Computed values

delafossite copper aluminum dioxide [R$\bar{3}$m, #166] was studied in DFT (PBEsol), where its computed lowest direct band-gap energy E$_{dir}$ equals 2.530 eV.